First-principles data

r2SCAN+rVV10 gives the reaction Hf-N + NH3 → Hf-NH2 + H-N of one molecule with one Hf-N bond in non-crystalline Hf2Si2O5N2 (attack on Hf bonded to 4 O and 2 N, cleaving one typical 2.38 Å bond to N that carries 2 Si and 2 Hf, at 94°, 96° and 141° to that bond) (remark: a learned potential made the glass; other bonds change too) a zero-point energy correction to the reaction energy (relative to the free gas and the empty glass) of 0.06 eV.
r2SCAN ΔSCF on r2SCAN+rVV10 geometries gives an O atom (bonded to 2 Al and Ni of the surface) of adsorbed atomic O on bare NiAl(110) (coverage 1.08 per nm²) (remark: its lab check passed, but had no case like this) an O 1s binding energy (referenced to the Fermi level, calibrated to one measured line) of 529.70 eV.
LAK ΔSCF on r2SCAN geometries predicts that an O atom (of a hydroxyl; neighbours Zn at 2.04 Å (which has 5 O), In at 2.23 Å (6 O), In at 2.38 Å (7 O); H at 0.970 Å; 0.97 Å from the defect) at interstitial H (charge +1; as a hydroxyl; nearest metals In at 2.5 Å, In at 2.7 Å, In at 2.7 Å, In at 2.7 Å and Zn at 2.7 Å) in amorphous In-Ga-Zn-O (In:Ga:Zn = 2:2:1) (remark: a learned potential made the glass; includes a lasting rearrangement of the glass; without the cell's charged background, about 0.2 eV higher per unit of positive charge) has an oxygen 1s core-level binding energy minus its mean value in the film without defects of 1.20 eV.
PBE0-D3(BJ) gives the gas-phase reaction LaCp2Me → LaCp2 + Me (remark: not checked against measurements) a bond dissociation enthalpy at 298 K of 252.8 kJ mol⁻¹ and a reaction entropy ΔS_r (298 K, 1 bar) of 122 J/(mol K).
HSE06 on r2SCAN geometries gives an O atom (bonded to 2 Ga and 1 Zn at 1.91 to 1.92 Å) in amorphous In-Ga-Zn-O (In:Ga:Zn = 1:2:1) (pristine structure from quench run 1) (remark: such values missed their lab check; a learned potential made the glass) a nuclear quadrupole coupling constant C_Q of ¹⁷O of 3.13 MHz.
DLPNO-CCSD(T)/CBS//B3LYP-D4 plus ωB97M-V/SMD solvation gives the aqueous cleavage of the Si-O bond of Si(OH)3-OH by HF (no further explicit waters, etchant at 1 mol/L, associative path) (remark: this method missed its lab check; in ωB97M-V/SMD it lies below a neighboring minimum, so is no barrier from that side) a Gibbs free energy of TS2 (Si–O bond cleavage) relative to the separated reactants at 25 °C of 6.3 kJ mol⁻¹.
RPBE//rev-vdW-DF2 predicts that a (10-13) slab of VSi2 (P6222) (outer planes as cut: Si/Si2/V/Si2 at depths of 0.0/0.3/0.6/0.9 Å) (remark: not checked against measurements) has a surface energy (at mid-range chemical potentials) of 1.9 J m⁻².
ωB97M-V//ωB97X-D3(BJ) predicts that the ion-pair process e⁻ + Ru(CO)(PH3) → [Ru(PH3)]⁻ + [CO]⁺ + e⁻ (gas phase) (remark: not checked against measurements; unsure, as CCSD(T) disagrees; a ground state's spin is unsure; spin-contaminated) has a 0 K thermochemical threshold energy of 15.69 eV.
r2SCAN-D4//ωB97X-D3(BJ) gives the gas-phase dissociation HiPr-amd → iPr-amd + H (parent molecule: N,N'-diisopropylacetamidine) (remark: not checked against measurements) a BDE at 0 K of 3.85 eV.
RPBE//r2SCAN+rVV10 predicts that the reaction OH(surface) + HF(g) → F(surface) + H2O(g) on AlN(10-10), with one OH on each top Al and one H on each top N, after replacing 6.5 OH per nm² by F (0.93 nm² cell) (remark: not checked against measurements; the starting surface has a lower form) has a mean energy change of the reaction on going from zero to this coverage of -0.53 eV and a mean energy change of the reaction on going from 4.3 nm⁻² to this coverage of -0.54 eV.
r2SCAN meta-GGA predicts that GaN (P63mc) (B4 structure, tensile axis ∥ [10-11], uniaxial stress state) has a volume change at 1% tensile strain of 0.5 %, a volume change at 2.5% tensile strain of 1.1 %, a volume change at 5% tensile strain of 2.3 %, a volume change at 7.5% tensile strain of 3.4 %, a volume change at 10% tensile strain of 4.7 % and a volume change at 12.5% tensile strain of 6.0 %.
optB88-vdW//rev-vdW-DF2 predicts that the reaction Mo(OH)* + H* → Mo* + H2O* on Si-terminated Mo3Si(110) (remark: the same calculation in rev-vdW-DF2 missed its lab check; the saddle is only one stage's, and another may be higher; DFT didn't follow the whole path) has an E_TS − E_IS, with the reactants adsorbed separately as the initial state of 1.71 eV.
CCSD(T)//PBE0-D3(BJ) gives the gas-phase reaction GeH3F → GeH2F + H a bond dissociation enthalpy at 298 K of 359.0 kJ mol⁻¹.
r2SCAN with spin–orbit coupling + Boltzmann transport with a constant mean free path gives C14 SrMg2 (P63/mmc) (r2SCAN lattice parameters and atomic positions) (remark: the same calculation in r2SCAN missed its lab check) an effective carrier density derived from the magnitude of the averaged Hall coefficient at 295 K of 0.806 ×10²² cm⁻³ and a Hall mobility per nanometre of carrier mean free path (T = 295 K) of 3.80 cm²/Vs.
ωB97M-V//PBE0-D3(BJ) in PySCF gives the gas-phase reaction CoCl2(NH3) → CoCl2 + NH3 (remark: this method missed its lab check) a bond dissociation enthalpy at 298 K of 107.2 kJ mol⁻¹.
rev-vdW-DF2//r2SCAN+rVV10 predicts that the reaction Hf(NO3)4 → HfN4O12* (with its ring open) at a full inhibitor layer of acetic acid (bound by AcOH → C2H3O2* + ½ H2; 7.4 per nm²) on pristine W(110) (1.48 nm² surface unit cell) (remark: not checked against measurements; a higher saddle may lie on the way; an unconfirmed saddle; its electronic state is in doubt; other bonds change too; the inhibitors move aside, over an unknown barrier) has a ΔE‡ relative to the separated reactants of -0.30 eV.
RPBE on r2SCAN+rVV10 geometries gives single Pd atom on freestanding pristine graphene (remark: the same calculation in r2SCAN+rVV10 missed its lab check) a binding energy at the most stable site, relative to the free atom (positive = bound) of 0.65 eV and an energy at the top of the pass-through barrier, relative to the atom far from the sheet of 9.07 eV.
PBEsol ΔSCF on r2SCAN+rVV10 geometries gives a surface Si atom (bonded to 3 Co, and to S of the adsorbate; 0.2 Å above the adsorbate-free surface's top heavy atom) beside adsorbed atomic S on uncovered (111) face of CoSi2 with a terminal silicon–cobalt–silicon trilayer (surface concentration Γ = 0.91 nm⁻²) (remark: its lab check passed, but had no case like this; a bond of the surface opens) a Si 2p3/2 binding energy (referenced to the Fermi level, calibrated to one measured line) of 99.48 eV and a Si 2p3/2 core-level shift with respect to the substrate line of -0.10 eV.
detailed balance with unit sticking on r2SCAN+rVV10//rev-vdW-DF2 predicts that cod adsorbed on Pt(111) (cod: 1,5-cyclooctadiene) (remark: the same calculation in rev-vdW-DF2 missed its lab check on binding energies) has a desorption rate constant at 200 °C, log10(k/s⁻¹) of -9.4, a desorption rate constant at 300 °C, log10(k/s⁻¹) of -4.4 and a desorption rate constant at 400 °C, log10(k/s⁻¹) of -0.9.
r2SCAN+rVV10 gives a perovskite cell of 8 SrTiO3 units with 6 of its strontium atoms replaced by calcium (one quasi-random atomic arrangement, vanishing stress tensor, symmetry P42mc, pseudo-cubic axes a, b, c from shortest to longest) (remark: not checked against measurements; the perovskite cell's tilts and polarity may come from its cation order) a mean angle subtended at a shared anion by adjacent octahedral cations of 157.5 °.
transition-state theory on HSE06-D3(BJ)//r2SCAN+rVV10 predicts that MoO2Cl2 adsorbed on a full inhibitor layer of 1,2,4-triazole (bound by triazole + NH2* → C2H2N3* + NH3; 3.4 per nm²), less one molecule per cell, on a-Si3N4 with 4.3 NH2/nm² and 4.3 NH/nm² (1.16 nm² surface unit cell) (remark: not checked against measurements; one patch of a glass that a learned potential made; the slab has a lower form; with estimated vibrations) has an Arrhenius activation energy of molecular desorption at 400 °C of 1.46 eV, a log10 of the rate coefficient for molecular desorption in s⁻¹ at 250 °C of 4.1, a log10 of the rate coefficient for molecular desorption in s⁻¹ at 400 °C of 7.2 and a log10 of the rate coefficient for molecular desorption in s⁻¹ at 550 °C of 9.2.
HSE06 hybrid DFT predicts that an O-enriched TiN(111)/a-HfO2/TiN(111) stack (+5.2 O/nm²) (interface #2) (remark: one small model of the interface; run without spin; this method failed its lab check on electron barriers) has a hole injection barrier from the electrode Fermi level into the oxide valence band of 4.67 eV.
ωB97M(2)//PBE0-D3(BJ) gives the gas-phase reaction SiH3Br → SiH3 + Br a bond dissociation enthalpy at 298 K of 386.4 kJ mol⁻¹.
RPBE//r2SCAN+rVV10 gives the removal of one surface atom as GaCl3(g) on rearranged model of OH-containing a-InGaZnO4 with HCl adsorbed at an areal density of 5.2 nm⁻² (surface unit cell of 1.16 nm²) (remark: not checked against measurements; a rebuilt layer, which a real surface needn't reach; an upper bound; one patch of a glass that a learned potential made) a ΔE_rem (minimum over sites found, any ligands supplied by the surface) of 2.25 eV.
optB88-vdW//rev-vdW-DF2 predicts that the reaction CH3NHC* → CH3NC* + H* on Rh(111) (remark: not checked against measurements) has a reaction energy relative to isolated adsorbed species, without coadsorbate interactions of 0.33 eV.
transition-state theory on r2SCAN+rVV10 predicts that an isolated Rh adatom on one pseudomorphic Rh layer grown on Cu(111) (remark: not checked against measurements; the slab's magnetism may be an artefact; the added element's arrangement is assumed; the prefactor is assumed, and may be tenfold off) has a jump rate per path along the easiest diffusion direction at 25 °C of 1.6e+11 s⁻¹.
LAK with a full core hole on r2SCAN geometries gives an O atom (of a hydroxyl; neighbours In at 2.18 Å (which has 6 O), In at 2.22 Å (6 O), In at 2.38 Å (7 O); H at 0.980 Å; 0.98 Å from the defect) at interstitial H (charge +1; as a hydroxyl; nearest metals In at 2.6 Å, In at 2.7 Å, In at 2.7 Å, In at 3.0 Å and Ga at 3.0 Å) in amorphous In-Ga oxide (In:Ga = 1:1) (1 eV broadening, energy scale calibrated to ZnO's measured peak) (remark: such values missed their lab check; a learned potential made the glass; includes a lasting rearrangement of the glass) a photon energy at which the O K-edge absorption cross section first reaches 0.25 Mb of 533.66 eV, an O K-edge XAS centroid (528–548 eV) of 539.03 eV, a location of the 1st of 2 maxima in the O K-edge absorption cross-section of 536.0 eV and a photon energy of O K-edge absorption peak 2 of 2 of 539.5 eV.
r2SCAN meta-GGA predicts that amorphous Hf41Si11N48 with one added Ru atom (seeded in the largest open-volume sites and relaxed, site-averaged) (remark: this method missed its lab check; a learned potential made the glass; single hops understate the barrier to diffusion) has a lowest single-hop migration barrier of 1.69 eV and a solution energy at the saddle point of the lowest-barrier hop, relative to bulk Ru of 1.51 eV.
transition-state theory with Eckart tunneling on PBE0-D3(BJ)//ωB97X-D3(BJ) predicts that the gas-phase reaction HfCl4 + Si(NH2)4 → Hf(NHSi(NH2)3)Cl3 + HCl (second reactant: a molecular model of an amino group; surface modeled: silicon nitride) (remark: not checked against measurements; the pair has a much lower bound form, so the molecule may stay on the site instead; another of the model's groups binds in the highest saddle, which may lie too low; overstated, as the saddle lies below the reactants; the pair may be trapped as a complex) has a base-10 logarithm of the limiting high-pressure rate constant k_∞ in cm³ molecule⁻¹ s⁻¹ at 100 °C of -12.4, a base-10 logarithm of the limiting high-pressure rate constant k_∞ in cm³ molecule⁻¹ s⁻¹ at 200 °C of -13.0, a base-10 logarithm of the limiting high-pressure rate constant k_∞ in cm³ molecule⁻¹ s⁻¹ at 300 °C of -13.4 and a base-10 logarithm of the limiting high-pressure rate constant k_∞ in cm³ molecule⁻¹ s⁻¹ at 400 °C of -13.6.
optB88-vdW//r2SCAN+rVV10 predicts that the reaction N-H* + BCl3 → N-BCl2* + HCl on a-Si2N2O with NH2, OH and NH surface densities of 1.7, 3.4 and 3.4 nm⁻² (1.18 nm² surface unit cell) (remark: not checked against measurements; its edge-sharing tetrahedra may be unusually reactive; one patch of a glass that a learned potential made; the slab has a lower form) has a reaction energy including product desorption, relative to the separated reactants of -0.48 eV.
rev-vdW-DF2 gives the band of the symmetric Ge-H stretch of GeH3 bonded to Ge (one mode per cell) at the reacting site before the step GeH3* → GeH* + H2(g) (at the two atoms of one dimer (Ge-GeH3 and Ge-H)) on otherwise H-passivated Si(001)-(2×1) surface (2.4 nm² supercell) a harmonic vibrational frequency of 2042 cm-1.
r2SCAN+rVV10 predicts that Ge-doped antipolar orthorhombic Pbca Hf0.5Zr0.5O2 with 3.12% of the cation sites occupied by Ge (zero stress, one Zr16Hf15GeO64 special quasirandom structure (SQS)) (remark: not checked against measurements) has an energy difference from the polar Pca2_1 phase, E − E(Pca2_1) of -3.1 meV per formula unit.